Computed values

- In2O3 (Ia-3) with Sn on 3.12% of the In sites (9.5×10²⁰ cm⁻³), periodic array of neutral dopants, site beside 6 O, at the undoped r2SCAN lattice, site symmetry -3: r2SCAN (remark: the same calculation in HSE06 missed its lab check; another form is close in energy, and other methods may prefer it) SOC-induced change in the optical effective mass (undoped host, rigid-band approximation, same electron concentration) 0.0 %
- ZnO (P63mc) with Ge on 1.39% of the Zn sites (5.9×10²⁰ cm⁻³), periodic array of neutral dopants, at the undoped r2SCAN lattice: r2SCAN (remark: the same calculation in HSE06 missed its lab check) SOC-induced change in the optical effective mass (undoped host, rigid-band approximation, same electron concentration) 0.0 %